Within r2SCAN+D3(BJ), As substituting for N in In6NP5 in P3m1 (1 in 4) is found to have a substitution energy of -1.9 eV.

A (10-10)-oriented surface of Al3In2PdY3 in P-62m (6.2 Å thick layer) was studied in HSE (remark: doubtful: it includes the strain energy of another functional's geometry), where its surface energy equals 1.3 J/m².

Within SevenNet-l3i5 (machine-learned potential), O8Ti3Zr in Cm is found to have a formation energy of -3.1 eV per atom.

Within HLE17, AuTi in P4/mmm is found to have a density of states within about 0.4 eV of the Fermi level of 1.386 states/eV per atom.

An atomically thin sheet of BiBr6Rh in C2 (N = 2 layers) was studied in r2SCAN+rVV10, where its ionization energy equals 6.6 eV.

The (10-11) surface of BaAl2Ti2O8 in P-3 (4.1 Å film) was studied in r²SCAN, where its electron affinity equals 2.0 eV.

Within DFT-LDA, a neutral Na vacancy (site 1 of 2) in Na2MnSnSe4 in I-4 (32-atom cell) is found to have a calculated widest gap near the Fermi level of 0.640 eV and a calculated gap between filled and empty levels of 0.000 eV.

Ba5Se4Te in Immm was studied in GGA-PBEsol, where its lowest optical phonon at the zone centre (negative if imaginary) equals 44.38 cm⁻¹.